| crystal | system | theory | remark | stretching force constant between B and O (the nearest O among the neighbors of B and of its starting site) [eV/Å²] | stretching force constant between B and O (the 2nd nearest O among the neighbors of B and of its starting site) [eV/Å²] | stretching force constant between B and O (the 3rd nearest O among the neighbors of B and of its starting site) [eV/Å²] | stretching force constant between B and O (the 4th nearest O among the neighbors of B and of its starting site) [eV/Å²] | stretching force constant between B and O (the 5th nearest O among the neighbors of B and of its starting site) [eV/Å²] | stretching force constant between B and O (the 6th nearest O among the neighbors of B and of its starting site) [eV/Å²] |
|---|---|---|---|---|---|---|---|---|---|
| c-In2O3 | B at the In position, C2-symmetric In site, charge +3, 1 unpaired electron, B relaxed off the site | PBEsol | rough, as an atom is too loosely held to be harmonic | 14.6 | 9.1 | 7.3 | 3.9 | 2.3 | 0.0 |